tetragonal CaAg$_{2}$Si$_{2}$ (#139), -2.4% biaxial strain parallel to (100); OFR2; density of states within about 0.2 eV of the Fermi level 0.276 states/eV per atom
orthorhombic SrCuO$_{2}$, uniaxial strain ε = -1% along [010]; r²SCAN+rVV10; volume 13.3 Å³/atom
hexagonal HfRhGa (#189); GGA-PBEsol; elastic constant C11 263.2 GPa; elastic constant C12 132.0 GPa; elastic constant C13 165.5 GPa; elastic constant C33 136.4 GPa; elastic constant C44 83.47 GPa
tetragonal TiPt$_{2}$Al (#123), -3% biaxial strain parallel to (001); r²SCAN; volume 14.4 Å³/atom
Y6WO12 (R-3), +1% uniaxial strain along [0001]; r²SCAN; calculated smallest direct gap 3.526 eV
monoclinic C$_{12}$Cl$_{8}$N$_{4}$O$_{2}$ (#12); r²SCAN+D3(BJ); mean distance from the Cl site to its first shell of neighbours 1.695 Å
IrAg7 (Fm-3m), at 9 GPa; LDA; density of states within about 0.2 eV of the Fermi level 0.402 states/eV per atom
monoclinic BaSrNi$_{2}$Sn$_{2}$ (#8), +1.5% biaxial strain in (001), no Poisson relaxation; PET-MAD-S 1.6 (machine-learned potential); energy relative to the unstrained cell 3.585 meV/atom; mean in-plane stress, positive in tension 1.440 GPa
trigonal Y$_{2}$ZrP$_{3}$ (#164); MACE-MPA-0 (machine-learned potential); volume 21.1 Å³/atom
tetragonal AgHg$_{2}$GaS$_{4}$ (#121); PET-MAD-S 1.6 (machine-learned potential); shear modulus (Hill average) 16.51 GPa; Young's modulus (Hill average) 45.25 GPa; elastic constant C11 74.79 GPa; elastic constant C12 53.33 GPa; elastic constant C13 51.44 GPa; elastic constant C33 64.57 GPa
MgC$_{12}$, two-dimensional (2D) nanosheet; GGA-PBEsol; density of states within about 0.2 eV of the Fermi level 0.141 states/eV per atom
orthorhombic HfZrLiCuSn$_{4}$ (#25); AM05 (remark: doubtful: it includes the strain energy of another functional's geometry); formation energy -0.32 eV/atom
tetragonal PbTaNO$_{2}$ (#123); r²SCAN; elastic Debye temperature 463.4 K
tetragonal CoPd$_{7}$ (#139); GGA-PBEsol; volume 14.1 Å³/atom
rhombohedral Sc$_{4}$PtZnAlGa (#160); GGA-PBEsol; formation energy -0.68 eV/atom
FePdP (P4/nmm); HSE12s; net magnetic moment 0.68 μB/atom
monoclinic C$_{4}$H$_{3}$BrN$_{2}$ (#14), under 6 GPa pressure; rVV10 (remark: without LO-TO splitting); highest zone-center phonon frequency 3148 cm-1
tetragonal Hf$_{2}$TiRu (#123), +1.5% biaxial strain parallel to (001); OFR2; volume 18.2 Å³/atom
triclinic NaAgI$_{6}$ (#2), +1.5% biaxial strain parallel to (001); AM05 (remark: doubtful: it relaxed to a cell whose proportions differ from the given one's by over 8%); calculated band gap 0.26 eV
orthorhombic VB$_{4}$ (#71), keeping the NbB$_{4}$ lattice; N12; calculated band gap 0.00 eV
tetragonal NbO$_{2}$ (niobium(IV) oxide) (#141), -1.5% biaxial strain parallel to (001); LAK; density of states within about 0.2 eV of the Fermi level 0.211 states/eV per atom
A15 Mo$_{3}$Al, uniaxial strain ε = -1% along [111]; SG4; volume 14.9 Å³/atom
monoclinic C$_{10}$H$_{6}$Ga$_{2}$F$_{4}$N$_{4}$ (#12), uniaxial strain ε = +1.5% along [001]; r²SCAN+D3(BJ); longest distance from F to its first shell of neighbours 1.761 Å
tetragonal Pt$_{3}$PdCo$_{4}$ (#99); HSE; density of states within about 0.2 eV of the Fermi level 0.374 states/eV per atom; spin polarisation near the Fermi level -40.82 %; largest spin moment on one atom 2.378 μB
tetragonal Lu$_{3}$O$_{4}$At (#123); DD-PBE0; calculated smallest direct gap 2.761 eV
tetragonal Y$_{4}$SnN$_{5}$ (#87); BEEF-vdW; volume 14.9 Å³/atom
KVCl6 (F-43m), -1% uniaxial strain along [111]; HSE; lattice constant a 9.873 Å; density 2.090 g/cm³; mean distance to the nearest neighbour 2.400 Å; shortest distance from K to its first shell of neighbours 3.483 Å; longest distance from K to its first shell of neighbours 3.512 Å; mean transverse strain 0.355 %
AuAg (P21/m); r²SCAN; density of states within about 0.2 eV of the Fermi level 0.245 states/eV per atom; mean Fermi velocity 12.42 10⁵ m/s; shear modulus (Hill average) 30.35 GPa; Young's modulus (Hill average) 84.27 GPa; Poisson's ratio (Hill average) 0.388; longitudinal speed of sound in a polycrystal 3.382 km/s
monoclinic CuAl$_{2}$S$_{3}$I (#8), uniaxial strain ε = +1.5% along [100]; HSE; lattice constant a 12.93 Å; lattice constant b 3.733 Å; lattice constant c 6.739 Å; density 3.534 g/cm³; mean distance to the nearest neighbour 2.309 Å; shortest distance from I to its first shell of neighbours 2.511 Å
hexagonal Ni$_{3}$In (#194), under 16 GPa pressure; r²SCAN; net magnetic moment 0.20 μB/atom
cubic HgSnBi$_{2}$ (#225); rev-vdW-DF2; calculated band gap 0.00 eV
monoclinic Rb$_{2}$Ga$_{2}$As$_{2}$O (#12); LDA; volume 22.9 Å³/atom